1. La2PdS3 (C2/c): r2SCAN+rVV10 band centre from the valence band top (filled shells, S 3p) -2.88 eV